Calculated properties

Calculations on SiHF₂ on the Si-terminated (111) surface of CoSi₂ with r²SCAN+rVV10//rev-vdW-DF2 (remark: the same calculation in rev-vdW-DF2 missed its lab check) yield a formation energy relative to HF(g), SiH₄(g) and H₂(g) of -3.61 eV.
With HISS, we obtain for an O vacancy near the interface of Si2N2O on Si(001) (1.8 Å into the amorphous Si2N2O from interface 2, at a site bonded to 2 Si, Fermi level at the VBM of Si, against O2 molecules) (remark: one site in one model; a lower state of another sort isn't counted; not checked against measurements) an E^f (q = +1) of 5.19 eV.
Calculations on HCO adsorbed on Mo(110) with a precoverage of 1.7 (CH₃)₃CN nm⁻² (A = 1.75 nm²) with rev-vdW-DF2 (remark: this method missed its lab check on clean surfaces) yield a formation energy relative to CH₄(g), H₂O(g) and H₂(g) of 0.11 eV.
Calculations on interstitial O in amorphous In-Ga oxide (In:Ga = 1:2) (at a site where it rests at charge 0 as a peroxide ion, with O bonded to Ga at 1.95 Å, In at 2.20 Å, and O bonded to Ga at 2.02 Å, In at 2.17 Å, Fermi level at the conduction band minimum, against ½O2) with HSE06 (remark: a learned potential made the glass; not checked against measurements, and a related check on crystals missed; a single hole may be bound too weakly; one site in one model) yield a defect formation energy E^f[X^q] for q = -1 of -0.40 eV.
With optB88-vdW//rev-vdW-DF2, we obtain for NiCp adsorbed on Al/Ni-terminated NiAl(110) precovered with 0.6 Ni(Cp) per nm² (A = 1.64 nm²) (remark: the same calculation in rev-vdW-DF2 missed its lab check on clean surfaces) a formation energy with Ni(s), CH₄(g) and H₂(g) as reference states of 4.98 eV.
Calculations on CHNH on the Al-terminated (110) surface of Al₃Ta with r²SCAN+rVV10//rev-vdW-DF2 (remark: the same calculation in rev-vdW-DF2 missed its lab check) yield a formation energy relative to CH₄(g), NH₃(g) and H₂(g) of 1.69 eV.
With HSE06, we obtain for interstitial oxygen in amorphous InGaZnO₄ quenched at 270 K/ps (at a site where it rests at charge 0 as a peroxide ion, with O bonded to In at 2.16 Å, In at 2.19 Å, Zn at 2.37 Å, and O bonded to Zn at 1.96 Å, Zn at 2.06 Å, Fermi level at the conduction band minimum, against ½O2) (remark: a learned potential made the glass; not checked against measurements, and a related check on crystals missed; a single hole may be bound too weakly; one site in one model; a lower form of another sort isn't counted) a defect formation energy E^f[X^q] for q = -1 of 0.34 eV.
Calculations on CHOH on N/Ti-terminated TiN(100) with r²SCAN+rVV10//rev-vdW-DF2 (remark: the same calculation in rev-vdW-DF2 missed its lab check) yield a formation energy relative to CH₄(g), H₂O(g) and H₂(g) of 2.18 eV.
Calculations on CHCCHC adsorbed on Ir(111) precovered with 5.8 O per nm² (1.03 nm² cell) with RPBE//rev-vdW-DF2 (remark: the same calculation in rev-vdW-DF2 missed its lab check on clean surfaces) yield a reaction energy of formation from gaseous CH₄ and gaseous H₂ of 6.81 eV and an adsorption energy relative to that on the clean surface (positive = destabilized) of 1.12 eV.
With rev-vdW-DF2, we obtain for H* on F-precovered, Si-terminated tetragonal MoSi₂(112) (9.7 F/nm²) (A = 1.24 nm²) (remark: this method missed its lab check on clean surfaces; the surface itself rearranges; may include a further rebuilding of the surface) a formation energy relative to H₂(g) of -0.21 eV and an adsorption energy relative to that on the clean surface (positive = destabilized) of 0.31 eV.
With r²SCAN+rVV10//rev-vdW-DF2, we obtain for adsorbed CH₃NHCH on Cu(111) (remark: the same calculation in rev-vdW-DF2 missed its lab check) a formation energy relative to CH₄(g), NH₃(g) and H₂(g) of 2.89 eV.
With HSE06, we obtain for chlorine interstitial defect in a-In-Zn-O, In/Zn = 2/1 (site where it sits as a chloride ion in charge state -1, Cl bonded to Zn at 2.35 Å and In at 2.48 Å, EF at the CBM, relative to ½Cl₂) (remark: a learned potential made the glass; not checked against measurements; one site in one model; includes a lasting rearrangement of the glass) a defect formation energy E^f[X^q] for q = -1 of -0.20 eV.
With r²SCAN, we obtain for O_i in a-In-Ga-Zn-O (In:Ga:Zn = 4:2:3) (at a site where it rests at charge 0 as a peroxide ion, with O bonded to Ga at 1.96 Å, In at 2.19 Å, and O bonded to In at 2.09 Å, Zn at 2.19 Å, In at 2.64 Å, Fermi level at the conduction band minimum, against ½O2) (remark: a learned potential made the glass; not checked against measurements, and a related check on crystals missed; one site in one model) a defect formation energy E^f[X^q] for q = 0 of 1.09 eV.
Calculations on CH₃CH(CH₂)NC(CH₃)NCH(CH₃)CH₃ on Co/Si-terminated CoSi(100) with optB88-vdW//rev-vdW-DF2 (remark: the same calculation in rev-vdW-DF2 missed its lab check) yield a formation energy relative to CH₄(g), NH₃(g) and H₂(g) of 4.75 eV.
Calculations on oxygen interstitial defect in a-In-Zn-O, In/Zn = 5/1 (at a site where it rests at charge 0 as a peroxide ion, with O bonded to Zn at 2.05 Å, In at 2.30 Å, In at 2.37 Å, and O bonded to In at 2.12 Å, In at 2.23 Å, In at 2.39 Å, Fermi level at the conduction band minimum, against ½O2) with HSE06 (relaxed in HSE06) (remark: a learned potential made the glass; not checked against measurements, and a related check on crystals missed; one site in one model) yield a defect formation energy E^f[X^q] for q = 0 of 1.12 eV and a defect formation energy E^f[X^q] for q = -2 of -0.04 eV.
With r²SCAN, we obtain for H interstitial near the amorphous Al₂O₃/amorphous InGaZnO₄ interface (z = 1.7 Å into a-InGaZnO₄ (z = 0 at interface 2), nearest bonded atoms 1 O at q = +1 and 1 In at q = -1, εF = ε_VBM of a-InGaZnO₄, μ set by molecular H₂) (remark: one site in one model; not checked against measurements) an E^f (q = +1) of -2.05 eV and an E^f (q = -1) of 2.73 eV.
With rev-vdW-DF2, we obtain for CHNH2 adsorbed on Si-terminated Mo3Si(110) (remark: this method missed its lab check) a formation energy relative to CH₄(g), NH₃(g) and H₂(g) of 0.81 eV.
Calculations on fluorine interstitial defect in a-In-Ga-O, In/Ga = 1/1 (fluoride site in the -1 state, F–cation distances 1.97 Å (Ga) and 2.24 Å (In), EF at the CB edge, ref. ½F₂) with DD-PBE0 (remark: a learned potential made the glass; not checked against measurements; one site in one model) yield a defect formation energy E^f[X^q] for q = -1 of -3.58 eV.
With rev-vdW-DF2, we obtain for SiHI adsorbed on Si-terminated C54-TiSi2(111) (remark: this method missed its lab check) a formation energy relative to SiH₄(g), HI(g) and H₂(g) of -1.39 eV.
With optB88-vdW//rev-vdW-DF2, we obtain for adsorbed CH₂CHC on ε-TaN(101̄1) (N termination) (remark: the same calculation in rev-vdW-DF2 missed its lab check) a reaction energy of formation from gaseous CH₄ and gaseous H₂ of 1.99 eV.
With optB88-vdW//rev-vdW-DF2, we obtain for SiCl on the Si-terminated (110) surface of Mo₅Si₃ (remark: the same calculation in rev-vdW-DF2 missed its lab check) a formation energy relative to SiH₄(g), HCl(g) and H₂(g) of -1.44 eV.
With r²SCAN, we obtain for F on O's site in amorphous In-Ga-Zn oxide (In:Ga:Zn = 5:1:6) (at an O site originally bonded to In at 2.03 Å, Zn at 2.05 Å, In at 2.09 Å, Zn at 2.44 Å, Fermi level at the conduction band minimum, against ½F2 and ½O2) (remark: a learned potential made the glass; not checked against measurements; one site in one model) a defect formation energy E^f[X^q] for q = +1 of -1.68 eV.
Calculations on the neutral P vacancy (V_P) in MoP (#187) with PBEsol on r²SCAN geometries (remark: not checked against measurements) yield a formation energy referenced to bulk P of 3.21 eV.
Calculations on adsorbed CH₃C(CH₃)OH on Ru(0001) with r²SCAN+rVV10//rev-vdW-DF2 (remark: the same calculation in rev-vdW-DF2 missed its lab check) yield a formation energy relative to CH₄(g), H₂O(g) and H₂(g) of 1.76 eV.
With optB88-vdW//rev-vdW-DF2, we obtain for Pt(CO)₂ adsorbate on PtSi(011) with Si termination, indexed with axes b < a < c (remark: the same calculation in rev-vdW-DF2 missed its lab check) an E_form using solid Pt and CH₄, H₂O and H₂ gases as references of 2.83 eV.
With HSE06 (relaxed in HSE06), we obtain for an interstitial O2 molecule in amorphous In-Ga-Zn oxide (In:Ga:Zn = 3:2:1) (at a site beside a void where it rests at charge 0 as a triplet O2 molecule, with O bonded to In at 2.63 Å, and O bonded to no metal, Fermi level at the conduction band minimum, against O2 gas) (remark: a learned potential made the glass; not checked against measurements, and a related check on crystals missed; without dispersion; one site in one model) a defect formation energy E^f[X^q] for q = 0 of 1.00 eV, a defect formation energy E^f[X^q] for q = -1 of -0.06 eV and a defect formation energy E^f[X^q] for q = -2 of -0.27 eV.
With r²SCAN, we obtain for amorphous In₂O₃ with one O atom replaced by N (n-type limit (EF at the CBM), ½N₂ and ½O₂ reservoirs, O site with pre-defect bonds to In of 2.09, 2.14, 2.21 and 2.27 Å) (remark: a learned potential made the glass; not checked against measurements, and a related check on crystals missed; a single hole may be bound too weakly; one site in one model) a defect formation energy E^f[X^q] for q = 0 of 5.10 eV.
With rev-vdW-DF2, we obtain for IrH(PF₃) on Al/Ir-terminated IrAl(110) (remark: this method missed its lab check) an E_form using solid Ir and HF, PH₃ and H₂ gases as references of -2.54 eV.
Calculations on oxygen interstitial defect in a-In-Zn-O, In/Zn = 1/2 (at a site where it rests at charge 0 as a peroxide ion, with O bonded to Zn at 1.97 Å, Zn at 2.08 Å, and O bonded to In at 2.13 Å, In at 2.23 Å, Zn at 2.42 Å, Fermi level at the conduction band minimum, against ½O2) with HSE06 (remark: a learned potential made the glass; not checked against measurements, and a related check on crystals missed; one site in one model) yield a defect formation energy E^f[X^q] for q = 0 of 1.14 eV and a defect formation energy E^f[X^q] for q = -2 of 0.36 eV.
Calculations on interstitial H near the interface of HfO2/SiO2 on Si(001) (0.2 Å into the amorphous SiO2 from interface 1, the upper (001) face of Si against SiO2, bonded to 2 Si at charge +1, bonded to 1 Si at charge -1, Fermi level at the VBM of Si, against H2 molecules) with HSE06 (remark: one site in one model; not checked against measurements) yield an E^f (q = 0) of 1.20 eV and an E^f (q = -1) of 1.86 eV.
With RPBE//rev-vdW-DF2, we obtain for CH3CH2CH2C adsorbed on Al/Rh-terminated RhAl(110) (remark: the same calculation in rev-vdW-DF2 missed its lab check) a reaction energy of formation from gaseous CH₄ and gaseous H₂ of 4.35 eV.
With DD-PBE0, we obtain for O_i in a-In-Ga-Zn-O (In:Ga:Zn = 1:3:2) (at a site where it rests at charge 0 as a peroxide ion, with O bonded to Zn at 1.98 Å, Zn at 2.07 Å, and O bonded to Ga at 1.85 Å, Ga at 2.13 Å, Fermi level at the conduction band minimum, against ½O2) (remark: a learned potential made the glass; not checked against measurements, and a related check on crystals missed; one site in one model) a defect formation energy E^f[X^q] for q = 0 of 0.96 eV.